First-principles data

compound, symmetry, system, method, remark, highest-frequency Γ mode without LO–TO splitting [cm⁻¹]
B19 MoIr, Pmma, under biaxial strain of -2% in the (001) plane, DFT-r2SCAN, without LO-TO splitting, 225
In₃Te₄, R3̄m, +0.75% uniaxial strain parallel to [11̄00], r2SCAN+D3(BJ), without LO-TO splitting, 158
PtS2Cl2, C2/m, "+2.4% uniaxial strain along [010], other dimensions held", rVV10, without LO-TO splitting, 410
RbKSeS, P3m1, -, PET-MAD-S 1.6 (machine-learned potential), without LO-TO splitting, 363
LaLi₅F₈, I4̄m2, -, SevenNet-l3i5 (machine-learned potential), without LO-TO splitting, 520
Cd₄Se₃Te, Cm, -, MACE-MPA-0 (machine-learned potential), without LO-TO splitting, 159
KGaGeS4, I-4, -, vdW-DF2, without LO-TO splitting, 342
Ga₂Al₃P₃Sb₂, R3m, -, DFT-r2SCAN, without LO-TO splitting, 440
Nb₃Pd₂, I4/mmm, under biaxial strain of +1.5% in the (001) plane, DFT-r2SCAN, without LO-TO splitting, 235
CdAlSbSe, R3m, -, DFT-PBEsol, without LO-TO splitting, 338
YNiB₂, Amm2, at a pressure of 6 GPa, DFT-PBEsol, without LO-TO splitting, 1040
strontium monoaluminate, Pnma, -, rigid-ion Morse (force field), without LO-TO splitting, 840
Lu6N3S2O, C2/m, -, DFT-r2SCAN, without LO-TO splitting, 483
InGaPSb, P3m1, strained +6.75% in shear between [0001] and [11̄00], PBEsol+D3, without LO-TO splitting, 334
V₅Si, Cmmm, -, PET-OMAD-S (machine-learned potential), without LO-TO splitting, 391
ScCuSe₂, P4̄2₁m, -, r2SCAN+D3(BJ), without LO-TO splitting, 260